DFT results

C dangling bond (backed by three C, a C on a Si site of the top layer) with N in place of the C near the interface of SiO2 on the polar faces of 4H-SiC (model 4), depth 1.1 Å in the 4H-SiC, SiO2 on Si-face (0001), interface 1 by r2SCAN meta-GGA (remark: one site in one model; shallow levels aren't counted) => stable charge with the Fermi level at the VBM of 4H-SiC 1 e, stable charge with the Fermi level at the CBM of 4H-SiC 0.00 e